DFT results

According to r²SCAN, Au diffusion along the Σ5 (210)[001] symmetric tilt grain boundary in fcc Cu (remark: this method missed its lab check) has a segregation energy from its most stable site in bulk Cu (negative if bound) of -0.61 eV.